Computed values

crystal	space group	system	functional	remark	result
YAuSi	P6<sub>3</sub>/mmc, No. 194	r2SCAN structure	HSE06 + Boltzmann transport with a constant mean free path	not checked against measurements	Δρ<sub>⊥</sub>/ρ<sub>0</sub> (orbital, averaged over three axes, Bλ = 100 T·nm) 1.2 %; Δρ<sub>⊥</sub>/ρ<sub>0</sub> (orbital, averaged over three axes, Bλ = 1000 T·nm) 43 %; longitudinal Lorentz-force magnetoresistance Δρ/ρ<sub>0</sub> (three-axis mean, B × mean free path = 100 T nm) 0.35 %; longitudinal Lorentz-force magnetoresistance Δρ/ρ<sub>0</sub> (three-axis mean, B × mean free path = 1000 T nm) 8.1 %
cubic BaNbO<sub>3</sub>	-	r2SCAN structure	r2SCAN + spin-orbit coupling + Boltzmann transport with a constant relaxation time	the same calculation in r2SCAN missed its lab check on Hall coefficients for a constant mean free path	ordinary Hall coefficient for ω<sub>cτ</sub> ≪ 1 at 295 K (R<sub>H</sub> < 0 for electrons) -3.17 ×10⁻¹⁰ m³/C
methylated a-SiO<sub>2</sub> (SiOCH model) with 2.8 Si-CH<sub>3</sub> and 1.4 OH per nm²	-	tricarbonyl(trimethylenemethane)ruthenium adsorbed on a full inhibitor layer of HCOOH (bound by HCOOH + OH* → CHO2* + H2O; 1.4 per nm²), 1.45 nm² cell, gas at 10 Pa	transition-state theory on HSE06-D3(BJ)//r2SCAN+rVV10	not checked against measurements; one patch of a glass that a learned potential made; the slab may have a lower form; with estimated vibrations	log₁₀ of the equilibrium fractional surface coverage of the undissociated molecule at 250 °C, reactions excluded -9.0
W	Im-3m, No. 229	helium diffusing interstitially	r2SCAN+rVV10 + harmonic transition-state theory on rescaled r2SCAN geometries and vibrations	not checked against measurements; rough, as the barrier is comparable to kT; most of the impurity would be trapped at vacancies, so a measured diffusivity would be lower	log10 of the diffusion coefficient in m²/s at 100 °C -8.3; log10 of the diffusion coefficient in m²/s at 400 °C -7.8; log10 of the diffusion coefficient in m²/s at 800 °C -7.6; apparent activation energy of the diffusion coefficient at 400 °C 0.08 eV; common logarithm of the diffusion frequency factor D₀ in m²/s at 400 °C -7.2
pristine NiSi(010) in the Pnma setting with b as the smallest lattice parameter	-	surface Ni atom (bonded to 4 Si, and to S of the adsorbate; 0.2 Å above the adsorbate-free surface's top heavy atom; one of 2 alike) beside intact adsorbed H2S, coverage 0.89 per nm²	r2SCAN on r2SCAN+rVV10 geometries	the thin slab distorts; the surface is metastable, as it has a lower form; at best metastable, as a reacted form is lower; a bond of the surface opens	Ni Bader charge (ground state) -0.30 e; Bader charge of Ni with the core hole (hole charge included) 0.04 e; range (max − min) of Ni 2p3/2 shifts over like atoms in the initial-state approximation 0.07 eV
an isolated pair of neutral P and Ta atoms	-	lowest electronic state found, spin-unrestricted	scalar-relativistic r2SCAN	-	expectation value of the total spin-squared operator S² at r = 1.2 Å 2.42; expectation value of the total spin-squared operator S² at r = 1.3 Å 6.01; expectation value of the total spin-squared operator S² at r = 1.4 Å 6.02; expectation value of the total spin-squared operator S² at r = 1.5 Å 0.83; expectation value of the total spin-squared operator S² at r = 1.6 Å 0.80; expectation value of the total spin-squared operator S² at r = 1.8 Å 0.82
O vacancy with one extra N atom near the interface between (001)-oriented bixbyite In<sub>2</sub>O<sub>3</sub> and an amorphous Al<sub>2</sub>O<sub>3</sub> overlayer	-	0.0 Å into the bixbyite In2O3 from interface 1	r²SCAN	one site in one model; the same calculation in HSE06 missed its lab check	ε(0/-1) relative to the valence band maximum of bixbyite In<sub>2</sub>O<sub>3</sub> 1.23 eV
monoclinic Ga<sub>2</sub>O<sub>3</sub>	-	complex of a substitutional nitrogen impurity at the oxygen site and hydrogen at an interstitial site, in its lowest form at each charge	DD-r2SCAN	the pair may not be bound; the supercell may bias an open shell's anisotropy; not checked against measurements	lowest of the three principal elastic dipole components, charge +3, Fermi level pinned to the VBM (positive = lattice dilation) -0.8 eV; middle eigenvalue of the elastic dipole tensor, charge state +3, E<sub>F</sub> at the valence band maximum (positive for lattice expansion) 13.6 eV; maximum eigenvalue of the elastic dipole tensor P<sub>ij</sub> for q = +3 and E<sub>F</sub> = E<sub>VBM</sub> (positive = expansive) 17.9 eV
isolated Cd⁰–Sn⁰ atom pair	-	lowest electronic state found, the interaction energy over the bare nuclei's repulsion	scalar-relativistic r2SCAN	not checked against measurements	screening function Φ(R = 2.4 Å) -2.38e-05; screening function Φ(R = 2.6 Å) -5.36e-05
Si(100)-(2×1):H with one H bonded to each Si of every dimer	-	band of the umbrella of CH3 bonded to C (mixed with the wag of CH2 bonded to C and N; one mode per cell) at the reacting site after the step Si-H* + Hf(NEtMe)4 → Si-NEtMe* + HfH(NEtMe)3, 1.2 nm² cell	r2SCAN+rVV10	the product may have lower forms	proportion of the band due to the named motion 54 %
gas-phase reaction Co(MeCp)(CO)2 → Co(MeCp)(CO) + CO	-	-	a collision-limit estimate on r2SCAN-D4//PBE0-D3(BJ)	not checked against measurements	log10 of the upper limit to the high-pressure-limit rate constant (s⁻¹) at 200 °C -2.8; log10 of the upper limit to the high-pressure-limit rate constant (s⁻¹) at 300 °C 1.0; log10 of the upper limit to the high-pressure-limit rate constant (s⁻¹) at 400 °C 3.6
H atom transfer from adsorbed CH<sub>4</sub> to the Si-terminated NiSi<sub>2</sub>(111) surface, leaving CH<sub>3</sub>*	-	-	optB88-vdW//rev-vdW-DF2	the same calculation in rev-vdW-DF2 missed its lab check	activation energy from the adsorbed reactant 1.72 eV; apparent activation energy relative to the gas-phase reactant 1.56 eV
reaction Al(N(CH3)2)2(EtCp)* → Al(N(CH3)2)2* + (EtCp)* on Al/Ni-terminated NiAl(110)	-	-	optB88-vdW//rev-vdW-DF2	the same calculation in rev-vdW-DF2 missed its lab check; an earlier saddle may be higher	activation energy from the adsorbed reactant 0.83 eV; apparent activation energy relative to the gas-phase reactant -1.89 eV
MoP	P-6m2, No. 187	freestanding 1.75-nm-thick (0001)-oriented thin film, 11 atomic layers, both faces Mo-terminated, with 5.5 O atoms/nm² adsorbed in an ordered layer on the top face	PBEsol on rescaled r2SCAN geometries	this method missed its lab check on elements' work functions	work function Φ averaged over both faces 4.50 eV
clean C54-TiSi<sub>2</sub>(001)	-	O atom (bonded to C, and to Ti of the surface) of intact adsorbed acetylacetone (enol), coverage 0.64 per nm²	RPBE ΔSCF on r2SCAN+rVV10 geometries	its lab check passed, but had no case like this; the thin slab distorts; the surface is metastable, as it has a lower form	binding energy E<sub>b</sub> of the oxygen 1s level with respect to the Fermi energy after calibration to one experimental line 531.38 eV
MoF<sub>6</sub> adsorbed on hydroxylated anatase TiO<sub>2</sub>(001) with 4.7 × 10¹⁴ terminal OH per cm²	-	coverage 0.78 per nm², intact	ωB97M-V//r2SCAN+rVV10	not checked against measurements; the real surface's reconstruction is left out; at best metastable, as a reacted form is lower in r2SCAN+rVV10	adsorption energy, defined as E(adsorbate/surface) − E(surface) − E(free adsorbate) -1.29 eV